Computed values

Formula, Symmetry, System, Method, Remark, Formation enthalpy [eV]
MgYNiCu, #216, "neutral Ni-site vacancy, vs. pure elements, 32 atoms/cell", rMS-RPBEl, doubtful: it includes the strain energy of another functional's geometry, 0.39
Fr3LuF6, #87, "neutral interstitial Lu, vs. pure elements, 30 atoms/cell", N12, doubtful: it includes the strain energy of another functional's geometry, 4.52
BaCoGa4, #51, "neutral Ga on the Co site, vs. pure elements, 24 atoms/cell", SevenNet-0 (machine-learned potential), -, 0.44
InGa3Al2N6, #3, "neutral Ga-site vacancy (site 2 of 2), vs. pure elements, 24 atoms/cell", HSE06, doubtful: it includes the strain energy of another functional's geometry, 7.55
LaCoC, P42/mmc, "neutral C-on-Co antisite, 24-atom cell, from the pure elements", PET-OMat-S (machine-learned potential), -, 1.02
Zr4CuN2, #11, "neutral Zr-site vacancy (4-fold site), vs. pure elements, 28 atoms/cell", r2SCAN, -, 4.58
Na2SnBr4, #65, "neutral Br-site vacancy (4-fold site), vs. pure elements, 28 atoms/cell", HSE06, -, 2.84
NbW2MoS8, #25, "neutral W-site vacancy (site 1 of 2), vs. pure elements, 24 atoms/cell", SevenNet-0 (machine-learned potential), doubtful: it includes the strain energy of another functional's geometry, 4.36
Mg10LaPd2, #2, "neutral Mg-site vacancy (10-fold site), vs. pure elements, 26 atoms/cell", AM05, doubtful: it includes the strain energy of another functional's geometry, 1.00
CaI2, R-3m, "neutral Ca interstitial, 36-atom cell, I-rich", r2SCAN+rVV10, -, 7.70
In7AlSb8, Amm2, "neutral Al-on-Sb antisite (site 4 of 4), 32-atom cell, from the pure elements", PBEsol, -, 1.76
Ge6S3SeTe2, Pm, "neutral S vacancy (site 3 of 3), 24-atom cell, from the pure elements", PBEsol, -, 2.25
YNi2In, #194, "neutral Y on the In site, vs. pure elements, 32 atoms/cell", N12, doubtful: it includes the strain energy of another functional's geometry, 0.54
MgAu8Ga2, #2, "neutral Ga-site vacancy, vs. pure elements, 33 atoms/cell", HSE06, doubtful: it includes the strain energy of another functional's geometry, 0.66
Zn2SeTe, #25, "neutral Se-site vacancy (site 2 of 2), vs. pure elements, 24 atoms/cell", HSE06, doubtful: it includes the strain energy of another functional's geometry, 3.66
Hf4InGeN2, P-6m2, "neutral N vacancy, 32-atom cell, from the pure elements", PBEsol, -, 4.39